{"formula": "SrAg2Ge2", "sg": "I4/mmm", "case": "averaged over orientations, single crystal with fully diffuse surfaces", "xc": "PBEsol + a Boltzmann size-effect model", "remark": "not checked against measurements; its bulk resistivity comes from a calculation that missed its lab check", "square-wire resistivity at 295 K (5 nm wide) [μΩ cm]": 43.4, "square-wire resistivity at 295 K (10 nm wide) [μΩ cm]": 27.9, "square-wire resistivity at 295 K (20 nm wide) [μΩ cm]": 20.0, "square-wire resistivity at 295 K (50 nm wide) [μΩ cm]": 15.3}
{"formula": "Laves phase Mg₂Cu₃Si", "case": "single-crystalline, (0001) top surface, I ∥ [112̄0], specularity parameter p = 0 at all surfaces", "xc": "r2SCAN + a Boltzmann size-effect model", "remark": "not checked against measurements; its bulk resistivity comes from a calculation that missed its lab check", "square-wire resistivity at 295 K (5 nm wide) [μΩ cm]": 33.7, "square-wire resistivity at 295 K (10 nm wide) [μΩ cm]": 23.3, "square-wire resistivity at 295 K (20 nm wide) [μΩ cm]": 17.2}
{"formula": "Ni2Ga3", "sg": "P-3m1", "case": "(10-11) top surface, current in that plane and perpendicular to [-12-10], single crystal with fully diffuse surfaces", "xc": "r2SCAN + a Boltzmann size-effect model", "remark": "not checked against measurements; its bulk resistivity comes from a calculation that missed its lab check", "square-wire resistivity at 295 K (5 nm wide) [μΩ cm]": 45.5, "square-wire resistivity at 295 K (10 nm wide) [μΩ cm]": 26.7, "square-wire resistivity at 295 K (20 nm wide) [μΩ cm]": 17.1}
{"formula": "tetragonal YIr₂Si₂", "sg": "No. 139", "case": "single-crystalline, specularity parameter p = 0, average over crystal orientations", "xc": "r2SCAN with spin–orbit coupling + a Boltzmann size-effect model", "remark": "not checked against measurements; its bulk resistivity comes from a calculation that missed its lab check", "square-wire resistivity at 295 K (5 nm wide) [μΩ cm]": 60.2, "square-wire resistivity at 295 K (10 nm wide) [μΩ cm]": 40.7, "square-wire resistivity at 295 K (20 nm wide) [μΩ cm]": 30.7, "square-wire resistivity at 295 K (50 nm wide) [μΩ cm]": 24.8}
{"formula": "orthorhombic V₃B₄", "sg": "No. 71", "case": "single-crystalline, specularity parameter p = 0, average over crystal orientations", "xc": "PBEsol + a Boltzmann size-effect model", "remark": "not checked against measurements; its bulk resistivity comes from a calculation that missed its lab check", "square-wire resistivity at 295 K (5 nm wide) [μΩ cm]": 26.7, "square-wire resistivity at 295 K (10 nm wide) [μΩ cm]": 17.8, "square-wire resistivity at 295 K (20 nm wide) [μΩ cm]": 13.2, "square-wire resistivity at 295 K (50 nm wide) [μΩ cm]": 10.6}
{"formula": "β′-CuZn", "case": "(001) surface orientation, in-plane transport direction orthogonal to [100], no grain boundaries, purely diffuse surface scattering", "xc": "r2SCAN + a Boltzmann size-effect model", "remark": "not checked against measurements; its bulk resistivity comes from a calculation that missed its lab check", "square-wire resistivity at 295 K (5 nm wide) [μΩ cm]": 15.7, "square-wire resistivity at 295 K (10 nm wide) [μΩ cm]": 9.96, "square-wire resistivity at 295 K (20 nm wide) [μΩ cm]": 7.00}
{"formula": "hexagonal VSi₂", "case": "single-crystalline, specularity parameter p = 0, average over crystal orientations", "xc": "RPBE + a Boltzmann size-effect model", "remark": "not checked against measurements; its bulk resistivity comes from a calculation that missed its lab check", "square-wire resistivity at 295 K (5 nm wide) [μΩ cm]": 93.7, "square-wire resistivity at 295 K (10 nm wide) [μΩ cm]": 74.9, "square-wire resistivity at 295 K (20 nm wide) [μΩ cm]": 65.6, "square-wire resistivity at 295 K (50 nm wide) [μΩ cm]": 60.3}
{"formula": "hexagonal AlB₂", "sg": "No. 191", "case": "(101̄0) surface orientation, in-plane transport direction orthogonal to [1̄21̄0], no grain boundaries, purely diffuse surface scattering", "xc": "r2SCAN + a Boltzmann size-effect model", "remark": "not checked against measurements; its bulk resistivity comes from a calculation that missed its lab check", "square-wire resistivity at 295 K (5 nm wide) [μΩ cm]": 17.0, "square-wire resistivity at 295 K (10 nm wide) [μΩ cm]": 10.7, "square-wire resistivity at 295 K (20 nm wide) [μΩ cm]": 7.22}
{"formula": "L12 PdCu3", "sg": "Pm-3m", "case": "(001) top surface, current along [100], single crystal with fully diffuse surfaces", "xc": "r2SCAN + a Boltzmann size-effect model", "remark": "not checked against measurements; its bulk resistivity comes from a calculation that missed its lab check", "square-wire resistivity at 295 K (5 nm wide) [μΩ cm]": 19.0, "square-wire resistivity at 295 K (10 nm wide) [μΩ cm]": 10.8, "square-wire resistivity at 295 K (20 nm wide) [μΩ cm]": 6.66}
{"formula": "cubic Li₂AgAl", "sg": "No. 216", "case": "single-crystalline, specularity parameter p = 0, average over crystal orientations", "xc": "PBEsol + a Boltzmann size-effect model", "remark": "not checked against measurements; its bulk resistivity comes from a calculation that missed its lab check", "square-wire resistivity at 295 K (5 nm wide) [μΩ cm]": 23.3, "square-wire resistivity at 295 K (10 nm wide) [μΩ cm]": 14.8, "square-wire resistivity at 295 K (20 nm wide) [μΩ cm]": 10.4, "square-wire resistivity at 295 K (50 nm wide) [μΩ cm]": 7.88}
{"formula": "epsilon-NiIn", "case": "(101̄1) surface orientation, in-plane transport direction orthogonal to [1̄21̄0], no grain boundaries, purely diffuse surface scattering", "xc": "r2SCAN + a Boltzmann size-effect model", "remark": "not checked against measurements; its bulk resistivity comes from a calculation that missed its lab check", "square-wire resistivity at 295 K (5 nm wide) [μΩ cm]": 59.1, "square-wire resistivity at 295 K (10 nm wide) [μΩ cm]": 35.9, "square-wire resistivity at 295 K (20 nm wide) [μΩ cm]": 24.3}
{"formula": "orthorhombic ZrIr", "sg": "No. 63", "case": "single-crystalline, (100) top surface, I ∥ [001], specularity parameter p = 0 at all surfaces", "xc": "r2SCAN + a Boltzmann size-effect model", "remark": "not checked against measurements; its bulk resistivity comes from a calculation that missed its lab check", "square-wire resistivity at 295 K (5 nm wide) [μΩ cm]": 47.7, "square-wire resistivity at 295 K (10 nm wide) [μΩ cm]": 31.4, "square-wire resistivity at 295 K (20 nm wide) [μΩ cm]": 22.9}
{"formula": "eta2-CuAl", "case": "single-crystalline, (110) top surface, I ∥ [11̄0], specularity parameter p = 0 at all surfaces", "xc": "r2SCAN + a Boltzmann size-effect model", "remark": "not checked against measurements; its bulk resistivity comes from a calculation that missed its lab check", "square-wire resistivity at 295 K (5 nm wide) [μΩ cm]": 34.7, "square-wire resistivity at 295 K (10 nm wide) [μΩ cm]": 20.6, "square-wire resistivity at 295 K (20 nm wide) [μΩ cm]": 13.1}
{"formula": "CrB-type YSi", "sg": "No. 63", "case": "(001) surface orientation, in-plane transport direction orthogonal to [100], no grain boundaries, purely diffuse surface scattering", "xc": "r2SCAN + a Boltzmann size-effect model", "remark": "not checked against measurements; its bulk resistivity comes from a calculation that missed its lab check", "square-wire resistivity at 295 K (5 nm wide) [μΩ cm]": 125, "square-wire resistivity at 295 K (10 nm wide) [μΩ cm]": 79.1, "square-wire resistivity at 295 K (20 nm wide) [μΩ cm]": 56.7}
{"formula": "orthorhombic Ni₃Sn", "sg": "No. 59", "case": "upper face (011), I parallel to the (011) plane and ⊥ [100], single grain, diffuse surfaces (p = 0), lattice parameters with a less than b", "xc": "r2SCAN + a Boltzmann size-effect model", "remark": "not checked against measurements; its bulk resistivity comes from a calculation that missed its lab check", "square-wire resistivity at 295 K (5 nm wide) [μΩ cm]": 26.5, "square-wire resistivity at 295 K (10 nm wide) [μΩ cm]": 17.7, "square-wire resistivity at 295 K (20 nm wide) [μΩ cm]": 13.1}
{"formula": "cubic LiRuGa₂", "sg": "No. 225", "case": "(001) surface orientation, in-plane transport direction orthogonal to [110], no grain boundaries, purely diffuse surface scattering", "xc": "r2SCAN + a Boltzmann size-effect model", "remark": "not checked against measurements; its bulk resistivity comes from a calculation that missed its lab check", "square-wire resistivity at 295 K (5 nm wide) [μΩ cm]": 39.7, "square-wire resistivity at 295 K (10 nm wide) [μΩ cm]": 31.1, "square-wire resistivity at 295 K (20 nm wide) [μΩ cm]": 27.0}
{"formula": "cubic MgAg₂In", "sg": "No. 225", "case": "(001) surface orientation, in-plane transport direction orthogonal to [110], no grain boundaries, purely diffuse surface scattering", "xc": "r2SCAN + a Boltzmann size-effect model", "remark": "not checked against measurements; its bulk resistivity comes from a calculation that missed its lab check; the lattice has imaginary phonons at 295 K in one or more functionals", "square-wire resistivity at 295 K (5 nm wide) [μΩ cm]": 32.7, "square-wire resistivity at 295 K (10 nm wide) [μΩ cm]": 19.2, "square-wire resistivity at 295 K (20 nm wide) [μΩ cm]": 12.4}
{"formula": "Pt7Cu", "sg": "Fm-3m", "case": "(001) top surface, current in that plane and perpendicular to [110], single crystal with fully diffuse surfaces", "xc": "r2SCAN + a Boltzmann size-effect model", "remark": "not checked against measurements; its bulk resistivity comes from a calculation that missed its lab check", "square-wire resistivity at 295 K (5 nm wide) [μΩ cm]": 17.7, "square-wire resistivity at 295 K (10 nm wide) [μΩ cm]": 14.1, "square-wire resistivity at 295 K (20 nm wide) [μΩ cm]": 12.0}
{"formula": "CrB-type NbB", "sg": "Cmcm", "case": "(101) top surface, current in that plane and perpendicular to [10-1], single crystal with fully diffuse surfaces", "xc": "r2SCAN + a Boltzmann size-effect model", "remark": "not checked against measurements; its bulk resistivity comes from a calculation that missed its lab check", "square-wire resistivity at 295 K (5 nm wide) [μΩ cm]": 32.0, "square-wire resistivity at 295 K (10 nm wide) [μΩ cm]": 20.5, "square-wire resistivity at 295 K (20 nm wide) [μΩ cm]": 14.5}
{"formula": "A15 Mo₃Si", "sg": "No. 223", "case": "single-crystalline, (111) top surface, I ∥ [101̄], specularity parameter p = 0 at all surfaces", "xc": "r2SCAN + a Boltzmann size-effect model", "remark": "not checked against measurements; its bulk resistivity comes from a calculation that missed its lab check", "square-wire resistivity at 295 K (5 nm wide) [μΩ cm]": 30.8, "square-wire resistivity at 295 K (10 nm wide) [μΩ cm]": 21.7, "square-wire resistivity at 295 K (20 nm wide) [μΩ cm]": 17.2}
{"formula": "Mg", "sg": "Im-3m", "case": "(110) top surface, current along [1-11], single crystal with fully diffuse surfaces", "xc": "r2SCAN + a Boltzmann size-effect model", "remark": "not checked against measurements; the phonons aren't converged; the lattice has imaginary phonons at 295 K in one or more functionals", "square-wire resistivity at 295 K (5 nm wide) [μΩ cm]": 22.8, "square-wire resistivity at 295 K (10 nm wide) [μΩ cm]": 14.5, "square-wire resistivity at 295 K (20 nm wide) [μΩ cm]": 10.2}
{"formula": "L12 ZrRh₃", "sg": "No. 221", "case": "(001) surface orientation, in-plane transport direction orthogonal to [100], no grain boundaries, purely diffuse surface scattering", "xc": "r2SCAN + a Boltzmann size-effect model", "remark": "not checked against measurements; its bulk resistivity comes from a calculation that missed its lab check", "square-wire resistivity at 295 K (5 nm wide) [μΩ cm]": 23.3, "square-wire resistivity at 295 K (10 nm wide) [μΩ cm]": 17.7, "square-wire resistivity at 295 K (20 nm wide) [μΩ cm]": 14.7}
{"formula": "C54 TiSi2", "sg": "Fddd", "case": "(110) top surface, current in that plane and perpendicular to [1-10], single crystal with fully diffuse surfaces, with a the shortest axis and c the longest", "xc": "r2SCAN + a Boltzmann size-effect model", "remark": "not checked against measurements; its bulk resistivity comes from a calculation that missed its lab check", "square-wire resistivity at 295 K (5 nm wide) [μΩ cm]": 36.0, "square-wire resistivity at 295 K (10 nm wide) [μΩ cm]": 23.7, "square-wire resistivity at 295 K (20 nm wide) [μΩ cm]": 17.5}
{"formula": "cubic Laves phase Al2La", "sg": "Fd-3m", "case": "averaged over orientations, single crystal with fully diffuse surfaces", "xc": "r2SCAN + a Boltzmann size-effect model", "remark": "not checked against measurements; its bulk resistivity comes from a calculation that missed its lab check", "square-wire resistivity at 295 K (5 nm wide) [μΩ cm]": 84.5, "square-wire resistivity at 295 K (10 nm wide) [μΩ cm]": 67.5, "square-wire resistivity at 295 K (20 nm wide) [μΩ cm]": 59.1, "square-wire resistivity at 295 K (50 nm wide) [μΩ cm]": 54.4}
{"formula": "orthorhombic MgAlSi", "sg": "No. 62", "case": "single-crystalline, (011) top surface, I ∥ [100], specularity parameter p = 0 at all surfaces", "xc": "r2SCAN + a Boltzmann size-effect model", "remark": "not checked against measurements; its bulk resistivity comes from a calculation that missed its lab check", "square-wire resistivity at 295 K (5 nm wide) [μΩ cm]": 139, "square-wire resistivity at 295 K (10 nm wide) [μΩ cm]": 87.5, "square-wire resistivity at 295 K (20 nm wide) [μΩ cm]": 61.1}
{"formula": "4H-Ag", "case": "single-crystalline, specularity parameter p = 0, average over crystal orientations", "xc": "r2SCAN with spin–orbit coupling + a Boltzmann size-effect model", "remark": "not checked against measurements", "square-wire resistivity at 295 K (5 nm wide) [μΩ cm]": 18.5, "square-wire resistivity at 295 K (10 nm wide) [μΩ cm]": 10.3, "square-wire resistivity at 295 K (20 nm wide) [μΩ cm]": 6.14, "square-wire resistivity at 295 K (50 nm wide) [μΩ cm]": 3.57}
{"formula": "cubic MgAg₂Zn", "sg": "No. 225", "case": "(110) surface orientation, in-plane transport direction orthogonal to [11̄0], no grain boundaries, purely diffuse surface scattering", "xc": "r2SCAN + a Boltzmann size-effect model", "remark": "not checked against measurements; its bulk resistivity comes from a calculation that missed its lab check", "square-wire resistivity at 295 K (5 nm wide) [μΩ cm]": 20.6, "square-wire resistivity at 295 K (10 nm wide) [μΩ cm]": 12.8, "square-wire resistivity at 295 K (20 nm wide) [μΩ cm]": 8.73}
{"formula": "LaNi2Si", "sg": "R-3m", "case": "averaged over orientations, single crystal with fully diffuse surfaces", "xc": "r2SCAN with spin–orbit coupling + a Boltzmann size-effect model", "remark": "not checked against measurements; its bulk resistivity comes from a calculation that missed its lab check", "square-wire resistivity at 295 K (5 nm wide) [μΩ cm]": 56.2, "square-wire resistivity at 295 K (10 nm wide) [μΩ cm]": 39.5, "square-wire resistivity at 295 K (20 nm wide) [μΩ cm]": 31.2, "square-wire resistivity at 295 K (50 nm wide) [μΩ cm]": 26.4}
{"formula": "monoclinic Al₈Mo₃", "sg": "No. 12", "case": "single-crystalline, (001) top surface, I ∥ [010], specularity parameter p = 0 at all surfaces", "xc": "r2SCAN + a Boltzmann size-effect model", "remark": "not checked against measurements; its bulk resistivity comes from a calculation that missed its lab check; it has a gap in HSE06, so may be no metal", "square-wire resistivity at 295 K (5 nm wide) [μΩ cm]": 2140, "square-wire resistivity at 295 K (10 nm wide) [μΩ cm]": 1350, "square-wire resistivity at 295 K (20 nm wide) [μΩ cm]": 907}
{"formula": "hexagonal ScRu₂", "sg": "No. 194", "case": "single-crystalline, (101̄1) top surface, I ∥ [1̄21̄0], specularity parameter p = 0 at all surfaces", "xc": "r2SCAN + a Boltzmann size-effect model", "remark": "not checked against measurements; its bulk resistivity comes from a calculation that missed its lab check", "square-wire resistivity at 295 K (5 nm wide) [μΩ cm]": 100, "square-wire resistivity at 295 K (10 nm wide) [μΩ cm]": 86.8, "square-wire resistivity at 295 K (20 nm wide) [μΩ cm]": 80.3}
{"formula": "SnP", "sg": "I4mm", "case": "(111) top surface, current in that plane and perpendicular to [1-10], single crystal with fully diffuse surfaces", "xc": "r2SCAN + a Boltzmann size-effect model", "remark": "not checked against measurements; its bulk resistivity comes from a calculation that missed its lab check", "square-wire resistivity at 295 K (5 nm wide) [μΩ cm]": 234, "square-wire resistivity at 295 K (10 nm wide) [μΩ cm]": 135, "square-wire resistivity at 295 K (20 nm wide) [μΩ cm]": 86.1}
{"formula": "orthorhombic ZrAu₃", "sg": "No. 59", "case": "(011)-oriented top face, current direction [100], single-crystalline, specularity p = 0, a axis shorter than b", "xc": "r2SCAN + a Boltzmann size-effect model", "remark": "not checked against measurements; its bulk resistivity comes from a calculation that missed its lab check", "square-wire resistivity at 295 K (5 nm wide) [μΩ cm]": 73.1, "square-wire resistivity at 295 K (10 nm wide) [μΩ cm]": 51.7, "square-wire resistivity at 295 K (20 nm wide) [μΩ cm]": 41.4}